Computed values

1. Hf3Nb4C3N4 (Cm), uniaxial strain ε = +0.5% along [010]: DFT-r2SCAN N(E) within ~0.4 eV of EF 0.314 states/eV per atom, total energy per atom referenced to zero strain 0.358 meV per atom, uniaxial normal stress (compression negative) 2.158 GPa
2. Pt5S4 (P2_1/c): PET-OMAD-S (machine-learned potential) heat of formation -0.40 eV atom⁻¹